AgCuHgSnS4 in I-4 / SCAN+rVV10 / formation energy from the elements -0.3 eV per atom
B2NP in Pmc2_1 / rSCAN / formation energy from the elements -0.4 eV per atom
RuNi2Ga3 in P4/mmm / HSE / formation energy from the elements -0.5 eV per atom
TaRhNi2 in I-4m2 / MS1 / formation energy from the elements -0.4 eV per atom
HfTaCSb in P-6m2 / PET-OMat-S (machine-learned potential) / formation energy from the elements -0.5 eV per atom
RhPt3 in P4/mmm / r²SCAN / formation energy from the elements 0.0 eV per atom
Au3Co2NiO6 in C2/m / HSE (remark: not the ground state) / formation energy from the elements -0.8 eV per atom
Sc2YAl2N5 in R3m / LDA (remark: doubtful: it includes the strain energy of another functional's geometry) / formation energy from the elements -1.9 eV per atom